Computed values

Crystal	Space group	Case	Theory	Volume [Å^3/atom]
V6GaIr	Pm-3	1 + 1 superlattice	DFT-r2SCAN	13.5